DFT results

Task: estimate the GGA-PBE result for Ga$_2$NP (space group P3m1, No. 156).
Answer: density of states within about 0.2 eV of the Fermi energy 0.082 states/eV per atom

Q: What does SCAN give for ordered MnGa0.5Al0.5In (space group No. 99) (remark: not the ground state)?
A: The net magnetization is 1.15 μ_B/atom.

Task: estimate the SevenNet-l3i5 (machine-learned potential) result for Fe$_2$PtPd$_3$Ni$_2$ (space group Pmm2, No. 25) (-0.8% biaxial strain in the (001) plane).
Answer: strain energy 1.277 meV/atom and mean in-plane stress σ$_∥$ (positive = tensile) -1.937 GPa

Q: What does GGA-PBEsol give for RuWO5 (space group I4mm) (at 3 GPa)?
A: The net magnetization is 0.10 μ_B/atom.

Q: What does HSE06@PBE give for GeCO$_4$ (space group Cc, No. 9)?
A: The theoretical smallest direct gap is 5.779 eV.

Q: What does LDA give for RbLaSn$_2$S$_6$ (space group P4/mmm, No. 123)?
A: The density of states within about 0.2 eV of the Fermi energy is 0.184 states/eV per atom.

Q: What does GGA-PBEsol give for tetragonal PbTiO$_3$ (-1% biaxial strain in the (001) plane) (remark: without LO-TO splitting)?
A: The ω$_{max}$(Γ) is 690 cm⁻¹.
In experiments on unstrained PbTiO3 (tetragonal, P4mm), the highest zone-centre phonon is 794 cm⁻¹ (single crystal, A1(LO3) mode, Raman).

Task: estimate the r²SCAN result for BiHF$_2$ (space group P4/mmm, No. 123) (remark: doubtful: it includes the strain energy of another functional's geometry).
Answer: formation energy -1.41 eV/atom

Q: What does LDA give for Si$_4$C$_3$Ge (space group R3m, No. 160)?
A: The average volume per atom is 12.6 Å3/atom.

Q: What does GGA-PBE give for K$_2$Pb$_2$Se$_5$ (space group C2/c, No. 15) (on the lattice of K2Sn2Se5)?
A: The density of states within about 0.4 eV of the Fermi energy is 0.240 states/eV per atom.

Task: estimate the BLYP result for Pb$_2$HfTiO$_6$ (space group Imm2, No. 44).
Answer: average volume per atom 14.3 Å3/atom

Q: What does rev-vdW-DF2 give for 1T-NbSe$_2$ (-3% biaxial strain in the (0001) plane, other dimensions held) (remark: without LO-TO splitting)?
A: The ω$_{max}$(Γ) is 314 cm⁻¹.

Q: What does GGA-PBEsol give for MnCoNi (space group P3m1) (+3% biaxial strain in the (0001) plane, other dimensions held)?
A: The mean NN distance is 2.422 Å, the smallest first-neighbour distance of cobalt is 2.394 Å and the maximum first-shell Co–neighbour separation r$_{max}$ is 2.515 Å.

Task: estimate the PBE+D3(BJ) result for SnGe2SiO8 (space group C2).
Answer: electron band mass 0.54 m₀

Task: estimate the rSCAN result for B$_2$NP (space group P-6m2, No. 187) (at 1.5 GPa).
Answer: reciprocal of the direction-averaged inverse hole effective mass 0.118 m₀

Q: What does LDA give for cubic perovskite RbGeBr$_3$?
A: The isotropic Poisson ratio (VRH) is 0.279, the polycrystalline longitudinal sound velocity is 3.405 km s⁻¹, the polycrystalline transverse sound velocity is 1.884 km s⁻¹ and the Debye temperature from elastic wave velocities is 198.5 K.

Q: What does GGA-PBEsol give for Cu (space group Fm-3m)?
A: The density of states within about 0.2 eV of the Fermi energy is 0.299 states/eV per atom, the mean Fermi speed is 10.85 10⁵ m/s, the arithmetic mean of the Voigt and Reuss shear moduli is 60.86 GPa, the isotropic Young's modulus in the Voigt–Reuss–Hill (VRH) scheme is 162.0 GPa, the elastic stiffness constant C$_{11}$ is 201.4 GPa and the elastic stiffness constant C$_{12}$ is 139.1 GPa.
Experiment gives Cu (Fm-3m) a shear modulus of 45 GPa (291 K), a Young's modulus of 120 GPa (hard drawn), a C11 of 168.4 GPa (single crystal, 300 K, adiabatic) and a C12 of 121 GPa (single crystal, 300 K).

Task: estimate the MACE-MPA-0 (machine-learned potential) result for WAl$_2$B$_2$ (space group Imm2, No. 44).
Answer: average volume per atom 12.4 Å3/atom

Q: What does GGA-PBE give for Ga2Al2BP5 (space group R3m) (-1.5% uniaxial strain along [11-20])?
A: The electron band mass is 0.23 m₀.

Q: What does GGA-PBEsol give for SnGe (space group F-43m, No. 216) (at 1 GPa)?
A: The density of states within about 0.2 eV of the Fermi energy is 0.037 states/eV per atom.

Task: estimate the GGA-PBE result for Li$_2$VO$_3$ (space group Cc, No. 9) (spins alternating (001) planes).
Answer: average volume per atom 8.5 Å3/atom

Q: What does GGA-PBEsol give for GaB$_2$N$_3$ (space group Imm2, No. 44) (-0.8% biaxial strain in the (001) plane)?
A: The static dielectric constant is 9.1.

Q: What does LDA give for TaW$_2$CN$_2$ (space group Amm2, No. 38) (remark: doubtful: it includes the strain energy of another functional's geometry)?
A: The formation energy is -0.78 eV/atom.

Task: estimate the SevenNet-0 (machine-learned potential) result for InSn (space group C222, No. 21).
Answer: average volume per atom 28.6 Å3/atom